gas-phase reaction Pt(dmae)2 → Pt(dmae) + dmae, dmae: 2-dimethylaminoethoxo by ωB97M-V//PBE0-D3(BJ) (remark: not checked against measurements; unsure, as CCSD(T) disagrees) => BDE at 298 K 512.7 kJ/mol, reaction free energy at 298 K and 1 bar 437 kJ/mol, reaction free energy at 500 K and 1 bar 384 kJ/mol, reaction free energy at 700 K and 1 bar 332 kJ/mol
gas-phase reaction AsF3 → AsF2 + F by PBE0-D3(BJ) => BDE at 298 K 471.8 kJ/mol, entropy change of the reaction at 298 K and 1 bar 146 J/(mol K)
gas-phase reaction Cu(acac)(PEt3) → Cu(acac) + PEt3, acac: acetylacetonato by ωB97M(2)//PBE0-D3(BJ) (remark: this method missed its lab check) => BDE at 298 K 198.5 kJ/mol
gas-phase reaction Sn(CF3)Cl3 → Sn(CF3)Cl2 + Cl by ωB97M(2)//PBE0-D3(BJ) => BDE at 298 K 359.0 kJ/mol